First-principles data

PBEsol gives rhombohedral WNb2TaC4 [No. 160] (cell parameters taken from ZrNb2WC4) a bulk modulus of 296 GPa.

GW (G₀W₀@HSE06) gives tetragonal Cu4La4O4SSe3 [No. 99] (uniaxial [110] strain of +0.8%) a calculated minimum direct band gap of 2.798 eV.

PET-OMAD-S (machine-learned potential) predicts that hexagonal Zr5Sb4 [No. 193] (biaxial ε_∥ = -1%, (11-20) plane) has a total energy per atom referenced to zero strain of 2.797 meV atom⁻¹ and a mean biaxial stress (tension positive) of -2.159 GPa.

r²SCAN+D3(BJ)-ATM predicts that monoclinic Ag2NaRbSe2 [No. 12] has a formation energy of -0.64 eV per atom.

SevenNet-0 (machine-learned potential) gives Fe2Cu3Ge [P63/mmc] (remark: without LO-TO splitting) an ω_max(Γ) of 416 1/cm.

PET-OMat-S (machine-learned potential) predicts that tetragonal Ga2Ir4Mg4SiGe [No. 107] has a bulk modulus of 108 GPa.

PET-OMat-S (machine-learned potential) predicts that tetragonal TiHfN [No. 129] has a lowest zone-centre optic mode frequency (negative when imaginary) of 127.8 1/cm.

r²SCAN+rVV10 predicts that tetragonal Ni4Ta3 [No. 139] has an average DOS within approximately ±0.2 eV of the Fermi level of 0.452 states/eV per atom.